An Al atom (bonded to 3 C, and to N of the surface) of intact adsorbed AlMe3 on (111)-oriented TiN with one NH on every N site of the next growth layer (coverage 1.08 per nm²) was studied in r2SCAN+rVV10 (remark: an idealized termination), where its shortest Al–C bond length equals 2.00 Å, its distance from Al to its farthest bonded C neighbor equals 2.01 Å, its Al–N bond length to the surface equals 2.04 Å and its Δz above the uppermost heavy atom of the adsorbate-free surface equals 2.2 Å.